Crystal  Case  Method  Remark  Segregation energy at the most favourable site relative to the corresponding bulk CuAl2 site, negative if bound [eV]
Ru substituting for Al at the (112)[1-10] symmetric tilt grain boundary in θ-CuAl2  solute coverage of 1.21 nm⁻²  r²SCAN  not checked against measurements; may include another fault beside the boundary; a lower structure may exist; a lower, rearranged form isn't counted  -1.05